Computed values

Task: estimate the derived from HSE06 and from an estimate of the branch point (r2SCAN+rVV10) result for monoclinic In₅P₃S₃ (Cm, #8).
Answer: shifted BPE referenced to the bottom of the conduction band -0.86 eV

Q: What does r2SCAN+rVV10 give for Pnma SrRuO3(010) on I41/amd TiO2(112)?
A: The shortest interfacial contact distance is 1.95 angstrom and the interface dipole barrier is -0.742 eV.

Task: estimate the r2SCAN+rVV10 with HSE06 band edges result for Fd3̄m MgAl₂O₄ (110)/Fd3̄m ZnAl₂O₄ (110).
Answer: band offset VBM(MgAl₂O₄) − VBM(ZnAl₂O₄) -0.505 eV and band offset CBM(MgAl₂O₄) − CBM(ZnAl₂O₄) 0.726 eV

Q: What does r2SCAN+rVV10 with HSE06 band edges give for Fm3̄m Na₂Se (111) contacted by P6₃/mmc Mg (0001) (remark: this method failed a lab check: a barrier's change between two metals on one substrate)?
A: The electron barrier height is 1.02 eV and the hole barrier height is 1.93 eV.

Task: estimate the r2SCAN+rVV10 result for a P6₃/mcm Zr₅Al₃C (101̄0)/P4/nmm SnO (001) stack (remark: this method failed a lab check: work of separation).
Answer: work of separation 1.05 J/m2

Task: estimate the r2SCAN+rVV10 with HSE06 band edges result for a bilayer with MoSSe on top of MoTeS.
Answer: band offset CBM(MoSSe) − CBM(MoTeS) 1.04 eV

Task: estimate the HSE06 + SOC result for GaP/ZnS on GaP(110) (remark: this method failed a lab check: barrier for electrons).
Answer: band offset CBM(ZnS) − CBM(GaP) -0.0287 eV

Task: estimate the r2SCAN+rVV10 result for a P6₃/mmc Nb₄AlC₃ (0001)/R3̄m GeSb₂Te₄ (0001) stack, coincidence cell 2.
Answer: shortest interfacial contact distance 2.75 angstrom and interface dipole barrier 0.436 eV

Task: estimate the r2SCAN+rVV10 result for a R3̄m MoB₂ (101̄4)/Fm3̄m K₂S (111) stack.
Answer: shortest interfacial contact distance 1.90 angstrom and interface dipole barrier 3.04 eV

Task: estimate the r2SCAN+rVV10 result for monolayer ZrSe₂ supported on Cd (0001).
Answer: work of adhesion W_adh for rigid separation 0.588 J/m2, sheet-to-surface distance 3.06 angstrom, contact work function 3.87 eV and vacuum level shift on adding the 2D layer 1.17 eV

Task: estimate the r2SCAN+rVV10 result for Fm-3m Cu(110) on F-43m NbFeSb(110).
Answer: shortest interfacial contact distance 2.44 angstrom and interface dipole barrier 0.448 eV

Task: estimate the DFT-r2SCAN result for Sc on amorphous ZrO2 (remark: a learned potential made the glass; this method failed a lab check: effective work function on HfO₂).
Answer: gate electrode EWF 3.64 eV

Task: estimate the r2SCAN+rVV10 result for Pm-3m BaNbO3(100) on P-6m2 InSe(0001).
Answer: shortest interfacial contact distance 3.10 angstrom and interface dipole barrier -2.14 eV

Task: estimate the r2SCAN+rVV10 result for a P6/mmm YSi₂ (101̄0)/P4̄m2 AlInAs₂ (112) [zincblende (110)] stack, coincidence cell 2.
Answer: shortest interfacial contact distance 2.41 angstrom and interface dipole barrier 0.175 eV

Q: What does r2SCAN+rVV10 give for a P4̄m2 InGaSb₂ (100) [zincblende (110)]/Cmcm La₃TaO₇ (001) stack?
A: The work of separation is 0.584 J/m2, the shortest interfacial contact distance is 2.16 angstrom and the interface dipole barrier is 1.70 eV.

Q: What does r2SCAN+rVV10 with HSE06 band edges give for P4/nmm WO₃ (001)/I4₁/a SrMoO₄ (001)?
A: The band offset VBM(WO₃) − VBM(SrMoO₄) is 0.608 eV and the band offset CBM(WO₃) − CBM(SrMoO₄) is -2.91 eV.